Simulation summary

Crystal	Case	Functional	Remark	Result
dissociation of Mo((CH3)3CNH)(NH2)* into Mo(NH2)* and (CH3)3CNH* on Mo/N-terminated β-Mo2N(001)	-	harmonic transition-state theory on r2SCAN+rVV10//rev-vdW-DF2	the same calculation in rev-vdW-DF2 missed its lab check on barriers	base-10 logarithm of the per-site reverse rate constant in s⁻¹ at 300 °C and unit coverages 11.2
elementary step H2O* + F* → HF* + OH* on Mo(111)	-	harmonic transition-state theory on optB88-vdW//rev-vdW-DF2	the same calculation in rev-vdW-DF2 missed its lab check on barriers	base-10 logarithm of the per-site reverse rate constant in s⁻¹ at 300 °C and unit coverages 11.4
the reaction CH3CCH* → CH3CC* + H* on Si-terminated tetragonal MoSi2(112)	-	harmonic transition-state theory on rev-vdW-DF2	this method missed its lab check on barriers; the surface itself rearranges	base-10 logarithm of the per-site reverse rate constant in s⁻¹ at 300 °C and unit coverages 2.8
surface reaction Rh(cyclo[CCHCHCHCH])(CO)2_ads → Rh(CO)2_ads + cyclo[CCHCHCHCH]_ads on Rh(111)	-	harmonic transition-state theory on RPBE//rev-vdW-DF2	the saddle has no imaginary mode on a rigid slab	base-10 logarithm of the per-site reverse rate constant in s⁻¹ at 300 °C and unit coverages 11.4
dissociation of adsorbed CH3NH into adsorbed CH3N and an adsorbed H atom on Si-terminated PtSi(011) (axes b < a < c)	-	harmonic transition-state theory on rev-vdW-DF2	this method missed its lab check on barriers; the surface itself rearranges	base-10 logarithm of the per-site reverse rate constant in s⁻¹ at 300 °C and unit coverages 4.0
elementary step CH3OH* + F* → CH3O* + HF* on Ir(111)	-	harmonic transition-state theory on rev-vdW-DF2	this method missed its lab check on barriers	base-10 logarithm of the per-site reverse rate constant in s⁻¹ at 300 °C and unit coverages 12.7
the reaction C2H6* → C2H5* + H* on Si-terminated ZrSi2(021) (axes c < a < b)	-	harmonic transition-state theory on RPBE//rev-vdW-DF2	the barrier may be too low, as DFT didn't follow the whole path	base-10 logarithm of the per-site reverse rate constant in s⁻¹ at 300 °C and unit coverages -3.5; log10 of the reactive sticking probability at 300 °C -16.6
the reaction AlClI3* → AlClI2* + I* on Al/Rh-terminated RhAl(110)	-	harmonic transition-state theory on rev-vdW-DF2	this method missed its lab check on barriers; a pose with a barely broken bond is lower; the saddle is mainly another motion than the bond's breaking; further bonds break past the saddle	base-10 logarithm of the per-site reverse rate constant in s⁻¹ at 300 °C and unit coverages 4.7
surface reaction Si2H6* + Cl* → SiH3SiH2* + HCl* on the Ru/Si-terminated (110) surface of CsCl-type RuSi	-	harmonic transition-state theory on rev-vdW-DF2	this method missed its lab check on barriers; a bond is so stretched that an adsorbate may be little more than its pieces	base-10 logarithm of the per-site reverse rate constant in s⁻¹ at 300 °C and unit coverages 13.1
WOCl4 + SiI3 → WOCl3 + SiClI3 reaction with all species adsorbed on the Si-terminated (112) surface of the tetragonal phase of WSi2	-	harmonic transition-state theory on optB88-vdW//rev-vdW-DF2	the same calculation in rev-vdW-DF2 missed its lab check on barriers; the surface itself rearranges; an adsorbate has partly split; close to its periodic image, so may depend on the cell's size; the barrier may be far too high, as the path may not begin at the reactant's lowest pose; only an estimate, as no saddle converged; further bonds break past the saddle	base-10 logarithm of the per-site reverse rate constant in s⁻¹ at 300 °C and unit coverages 5.8
elementary step CH3F* + * → CH3* + F* on Ru(0001)	-	harmonic transition-state theory on RPBE//rev-vdW-DF2	-	base-10 logarithm of the per-site reverse rate constant in s⁻¹ at 300 °C and unit coverages -7.3; log10 of the reactive sticking probability at 300 °C -16.6
reaction Ta(CH3)3Cl2* + AlH(CH3)2* → Ta(CH3)3Cl* + AlH(CH3)2Cl* on the Al-terminated Al3Ta(110) surface	-	harmonic transition-state theory on RPBE//rev-vdW-DF2	DFT didn't follow the whole path	base-10 logarithm of the per-site reverse rate constant in s⁻¹ at 300 °C and unit coverages -4.0
SiI3* dissociation into SiI2* and I* on the Si-terminated C49-TiSi2(021) surface (a < c < b)	-	harmonic transition-state theory on optB88-vdW//rev-vdW-DF2	the same calculation in rev-vdW-DF2 missed its lab check on barriers; an adsorbate has partly split; the surface itself rearranges; DFT didn't follow the whole path; the saddle is mainly another motion than the bond's breaking	base-10 logarithm of the per-site reverse rate constant in s⁻¹ at 300 °C and unit coverages 6.5
CH3N* → CH3* + N* on the Si-terminated CoSi2(111) surface	-	harmonic transition-state theory on RPBE//rev-vdW-DF2	the surface itself rearranges; a lower minimum than the products' lies just after the saddle	base-10 logarithm of the per-site reverse rate constant in s⁻¹ at 300 °C and unit coverages -4.1
SiClN(CH3)2* → N(CH3)2* + SiCl* on Si-terminated RhSi(011) (MnP type, lattice parameters b < a < c)	-	harmonic transition-state theory on rev-vdW-DF2	this method missed its lab check on barriers; a lower minimum than the products' lies just after the saddle	base-10 logarithm of the per-site reverse rate constant in s⁻¹ at 300 °C and unit coverages 11.8
the reaction CH3Cl* → CH3* + Cl* on Si-terminated NiSi2(111)	-	harmonic transition-state theory on RPBE//rev-vdW-DF2	-	base-10 logarithm of the per-site reverse rate constant in s⁻¹ at 300 °C and unit coverages -13.4; log10 of the reactive sticking probability at 300 °C -12.8
reaction star-C4* → CCC* + C* on Al/Sc-terminated Al3Sc(111)	star-C4: three bare carbon atoms around a fourth	harmonic transition-state theory on r2SCAN+rVV10//rev-vdW-DF2	the same calculation in rev-vdW-DF2 missed its lab check on barriers; an adsorbed atom has sunk below the surface	base-10 logarithm of the per-site reverse rate constant in s⁻¹ at 300 °C and unit coverages -7.3
Ir(CH2CHCH2)3* + H* → Ir(CH2CHCH2)2* + CH3CHCH2* step on the (110) surface of IrAl with mixed Al/Ir termination	-	harmonic transition-state theory on optB88-vdW//rev-vdW-DF2	the same calculation in rev-vdW-DF2 missed its lab check on barriers; a bond is so stretched that an adsorbate may be little more than its pieces; only an estimate, as no saddle converged	base-10 logarithm of the per-site reverse rate constant in s⁻¹ at 300 °C and unit coverages -15.3
the reaction HF* + O* → OH* + F* on Co(0001)	-	harmonic transition-state theory on optB88-vdW//rev-vdW-DF2	the same calculation in rev-vdW-DF2 missed its lab check on barriers	base-10 logarithm of the per-site reverse rate constant in s⁻¹ at 300 °C and unit coverages 9.7
the reaction Al(CH3)3I* + TiI3* → Al(CH3)2I* + Ti(CH3)I3* on Al-terminated Al3Ti(110)	-	harmonic transition-state theory on RPBE//rev-vdW-DF2	an adsorbate has partly split; only an estimate, as no saddle converged	base-10 logarithm of the per-site reverse rate constant in s⁻¹ at 300 °C and unit coverages 6.6
the reaction Si3H8* + Cl* → SiH3SiH2SiH2* + HCl* on Ni/Si-terminated NiSi(010) (axes b < a < c)	-	harmonic transition-state theory on RPBE//rev-vdW-DF2	a lower minimum than the products' lies just after the saddle	base-10 logarithm of the per-site reverse rate constant in s⁻¹ at 300 °C and unit coverages 7.9
reaction NH3* + I* → NH2* + HI* on Si-terminated TaSi2(10-12)	-	harmonic transition-state theory on optB88-vdW//rev-vdW-DF2	the same calculation in rev-vdW-DF2 missed its lab check on barriers	base-10 logarithm of the per-site reverse rate constant in s⁻¹ at 300 °C and unit coverages 6.9
reaction Cu(hfac)(vtms)* → Cu(vtms)* + hfac* on Al-terminated θ-CuAl2(001)	hfac: hexafluoroacetylacetonate, vtms: vinyltrimethylsilane, SiC5H12	harmonic transition-state theory on RPBE//rev-vdW-DF2	the surface itself rearranges; the barrier may be too low, as DFT didn't follow the whole path; it probably has a faster way to split	base-10 logarithm of the per-site reverse rate constant in s⁻¹ at 300 °C and unit coverages 3.3
Si2H6* + Cl* → SiH3SiH2* + HCl* on δ-Ni2Si(100) (Ni termination, b < a < c)	-	harmonic transition-state theory on optB88-vdW//rev-vdW-DF2	the same calculation in rev-vdW-DF2 missed its lab check on barriers; a bond is so stretched that an adsorbate may be little more than its pieces	base-10 logarithm of the per-site reverse rate constant in s⁻¹ at 300 °C and unit coverages 9.6
the reaction RuCl2(CO)3* + Al* → RuCl(CO)3* + AlCl* on Al-terminated RuAl(100)	-	harmonic transition-state theory on rev-vdW-DF2	this method missed its lab check on barriers	base-10 logarithm of the per-site reverse rate constant in s⁻¹ at 300 °C and unit coverages 7.5
the reaction Co(tmeda)Cl2* + Al(CH3)2Cl* → Co(tmeda)Cl* + Al(CH3)2Cl2* on Al/Co-terminated CoAl(110)	tmeda: tetramethylethylenediamine	harmonic transition-state theory on optB88-vdW//rev-vdW-DF2	the same calculation in rev-vdW-DF2 missed its lab check on barriers; a bond is so stretched that an adsorbate may be little more than its pieces; a pose with a barely broken bond is lower; close to its periodic image, so may depend on the cell's size; only an estimate, as no saddle converged; further bonds break past the saddle	base-10 logarithm of the per-site reverse rate constant in s⁻¹ at 300 °C and unit coverages -1.9
bond cleavage in TaBr5* yielding TaBr4* + Br* on ε-TaN(10-11) terminated by N atoms	-	harmonic transition-state theory on RPBE//rev-vdW-DF2	it probably has a faster way to split; a reactant or product has no intact minimum	base-10 logarithm of the per-site reverse rate constant in s⁻¹ at 300 °C and unit coverages -4.7
surface step HBr* + O* → OH* + Br* over Si-terminated Mo3Si(110)	-	harmonic transition-state theory on r2SCAN+rVV10//rev-vdW-DF2	the same calculation in rev-vdW-DF2 missed its lab check on barriers; no saddle was found on the path	base-10 logarithm of the per-site reverse rate constant in s⁻¹ at 300 °C and unit coverages 3.8
the reaction Al(CH3CH(CH2)CH3)2(Cp)* → Al(CH3CH(CH2)CH3)(Cp)* + CH3CH(CH2)CH3* on Al/Ni-terminated NiAl(110)	-	harmonic transition-state theory on RPBE//rev-vdW-DF2	the saddle has no imaginary mode on a rigid slab	base-10 logarithm of the per-site reverse rate constant in s⁻¹ at 300 °C and unit coverages 6.6; log10 of the reactive sticking probability at 300 °C -16.4
SiI2OCH3* dissociation to CH3O* + SiI2* on NbSi2(10-12)-Si	-	harmonic transition-state theory on rev-vdW-DF2	this method missed its lab check on barriers; the surface itself rearranges	base-10 logarithm of the per-site reverse rate constant in s⁻¹ at 300 °C and unit coverages 8.4